{"formula": "BaZn₂O₃", "sg": "Cmc2₁", "xc": "the RPA on the rivals' mixture (on r2SCAN's orbitals)", "RPA energy relative to competing phases [meV atom⁻¹]": 11}
{"formula": "Ag3Sn", "sg": "I4/mmm", "xc": "the RPA on the rivals' mixture (on r2SCAN's orbitals)", "RPA energy relative to competing phases [meV atom⁻¹]": 2}
{"formula": "CsPbLaF₆", "sg": "Imm2", "xc": "the RPA on the rivals' mixture (on r2SCAN's orbitals)", "RPA energy relative to competing phases [meV atom⁻¹]": 49}
{"formula": "ZnPtO₃", "sg": "R3̄", "xc": "the RPA on the rivals' mixture (on r2SCAN's orbitals)", "RPA energy relative to competing phases [meV atom⁻¹]": 39}